With ωB97M-V//ωB97X-D3(BJ), we obtain for the gas-phase silylation Rh(MeCp)(chd) + SiH4 → Rh(SiH3)(chd) + MeCpH (MeCpH: 1-methylcyclopentadiene, chd: 1,3-cyclohexadiene) (remark: not checked against measurements; the saddle lies below the separated products; part of the path wasn't followed, so the barrier may be higher; a far lower saddle may exist) an activation enthalpy at 298 K relative to the separated reactants on the singlet surface of 129.6 kJ/mol.

With optB88-vdW//rev-vdW-DF2, we obtain for SiH3SiHSiH3 adsorbed on Si-terminated tetragonal WSi2(112) precovered with 4.0 N(CH3)2 per nm² (1.24 nm² cell) (remark: the same calculation in rev-vdW-DF2 missed its lab check on clean surfaces) a formation energy (reference species: SiH4(g), H2(g)) of -0.20 eV and a change in adsorption energy relative to the clean surface (positive = weaker binding) of 0.96 eV.

With r²SCAN on HSE06 geometries, we obtain for Ga on Hf's site next to Si on Hf's site in HfZrO4 in Pc (polar orthorhombic phase, Hf and Zr in alternate (001) planes, charge 0, spin 1/2, about C1 symmetry, nucleus: Zr with 7 O at 2.04 to 2.33 Å, 3.45 Å from the atom with the most spin) (remark: a lower, rearranged state exists; the isotropic part lacks core polarization; in a test radical the isotropic part was over 25% off the all-electron value) an anisotropic component (A∥ − A_iso)/2 of the ⁹¹Zr hyperfine tensor of 0.20 MHz.

With RPBE//r²SCAN+rVV10, we obtain for the reaction O-H* + O-AlMeCl* → (O)2AlCl* + CH4 (later ligand exchange; following O-H* + AlMe2Cl → O-AlMeCl* + CH4; the grafted Al is bonded to one O and one OH of the surface) on hydroxylated hexagonal La2O3(0001), with 10.0 OH per nm² (1.20 nm² cell) (remark: r2SCAN+rVV10 missed its lab check on barriers) a forward activation energy of 1.66 eV and a barrier for the back reaction of the adsorbed products of 1.05 eV.

With PBEsol, we obtain for the band of the antisymmetric Mo-O stretch of O bonded to Mo (one mode per cell) at the reacting site after the step Ge-H* + MoO2Cl2 → Ge-MoO2Cl* + HCl on Ge(111):H with one H on every atop site (1.2 nm² surface cell) (remark: not checked against measurements; the product may have lower forms) a surface-normal component of the infrared intensity per cell of 0.0 km/mol.

Calculations on Ir substituting for one Ti atom at a depth of 5.1 Å in Si/Ti-terminated Ti5Si3(0001) with rev-vdW-DF2 yield an Ir z-coordinate relative to the top atoms of the clean slab (positive towards vacuum) of -5.10 Å, an off-center displacement of Ir of 0.19 Å, a d_min(Ir–Si) of 2.50 Å, a d_min(Ir–Ti) of 3.03 Å, an atoms-in-molecules (AIM) charge of iridium of -1.42 e and a maximum host-atom displacement Δr_max of 0.14 Å.

With r²SCAN+rVV10, we obtain for an isolated Ni adatom on Re(0001) (remark: this method missed its lab check on metal adatoms) an adatom adsorption energy, E_ads = E(slab+atom) − E(slab) − E(atom) of -4.253 eV.

Calculations on NH2 adsorbed on hydroxylated MgO(111), with 13.1 bridging OH per nm² (coverage 1.09 per nm², intact) with RPBE-D3//r²SCAN+rVV10 (remark: not checked against measurements) yield an adsorption energy, defined as E(adsorbate/surface) − E(surface) − E(free adsorbate) of -0.35 eV.

With HSE06 at r²SCAN's lattice, we obtain for titanium substituting for indium complexed with an oxygen interstitial (Ti_{In}–O_{i}) in bixbyite indium oxide (charge -1, C1 symmetry, local vibrational mode: the highest of 4) (remark: its lab check passed, but had no case like this) a vibrational frequency in the harmonic approximation of 833 1/cm.

Calculations on an MFM capacitor at V = 0 (film: Pca21 ZrO2 (001), both electrodes: Nb (110)) (8-cation-plane slab, niobium in the bcc structure strained in plane to fit the ferroelectric, abrupt interfaces, no domain walls, polarization taken relative to the cubic CaF2-type phase) with RPBE on r²SCAN+rVV10 geometries (remark: the same calculation in r2SCAN+rVV10 missed its lab check; includes any change in the interface's bonding) yield a change in electron Schottky barrier height on polarization reversal (P away from minus toward the electrode) of 0.17 eV.

Calculations on the etch reaction HfF4(s) + 2 iPrOH(g) → HfF2(OiPr)2(g) + 2 HF(g) of bulk HfF4 crystal in C2/c with r²SCAN+rVV10 yield an energy change of the overall reaction per etched atom of 3.48 eV.

Calculations on RhCl(CO)2 adsorbed on H-precovered Rh(211) with 11.2 H atoms per nm² (supercell area of 1.07 nm²) with optB88-vdW//rev-vdW-DF2 (remark: the same calculation in rev-vdW-DF2 missed its lab check on clean surfaces) yield an energy of adsorption (negative = exothermic) of -3.70 eV.

With transition-state theory on r²SCAN+rVV10, we obtain for Pd/Au(111) (single adatom, B step, triangular microfacet) (remark: this method missed its lab check on barriers) a step-down hop rate per path at 25 °C of 36 s⁻¹, a step-down hop rate per path at 100 °C of 5400 s⁻¹, a step-down hop rate per path at 250 °C of 1.6e+06 s⁻¹ and a step-down hop rate per path at 400 °C of 3.8e+07 s⁻¹.

With rev-vdW-DF2, we obtain for an ordered monolayer of the carboxylic acid C19H38O2 (R-COOH → RCOO* + H*, R = octadecyl, H* on a surface anion) on clean AlN(10-10) surface (surface density 3.24 molecules per nm², 1 in each cell) (remark: this kind of calculation missed its lab check; such changes were mostly too negative) a work function shift relative to the uncoated surface, from the vacuum potential step in the absence of band bending of -1.49 eV.

Calculations on wurtzite AlN co-doped with In (16.7% of cation sites) and Y (16.7% of cation sites) (cell and ions relaxed to zero stress, single Al32In8Y8N48 SQS cell) with HSE06 on r²SCAN+rVV10 geometries (remark: this method missed its lab check) yield a theoretical electronic band gap (counting any defect levels) of 3.44 eV.

Calculations on TiF4 adsorbed on Ti-precovered (17.9 nm⁻²) Al-terminated Al3Ti(110) (supercell area of 1.4 nm²) with rev-vdW-DF2 (remark: the surface itself rearranges; the program warned about an electronic state; the layer rearranges into a lower form than its reference; it may split as it lands) yield a shortest bond between an Ti atom of the adsorbate and an Ti atom of the surface of 2.75 Å, a closest F(ads)–Ti(surf) contact of 2.05 Å and a longest Ti-F bond length in the adsorbate of 2.15 Å.